Li2FeSiO4 in Pmn21, transition: Néel by HSE06 fit to orders => θ_CW (HSE06, fit to magnetic configurations) -20 K; vs experimental value: Curie-Weiss temperature -93.5 K (Pmn21)